Simulation summary

Crystal  Space group  System  Method  Result
Zn2SnGeAsSb3  P1  -  r2SCAN meta-GGA  volume 28 Å³/atom
Ba4PI5  P-1  -  revPBE0  theoretical widest gap near the Fermi level 3.220 eV; theoretical gap between filled and empty levels 3.220 eV
hexagonal CaPt<sub>4</sub>Al<sub>6</sub>  P-6m2, No. 187  Hg replacing Al (5-fold site), sublattice concentration 1/18  r2SCAN meta-GGA  substitution energy 1.9 eV
monoclinic Cd<sub>4</sub>SeTe<sub>3</sub>  Cm, No. 8  -  HSE06 hybrid DFT  theoretical band gap 1.3 eV